{"compound": "monolayer of SnS-type Sn2SSe whose upper sublayer holds Sn and S and whose lower sublayer holds Sn and Se", "system": "relaxed from a polar start", "method": "r²SCAN", "remark": "not checked against measurements", "effective charge of a metal atom over its polar displacement [e]": 4.3}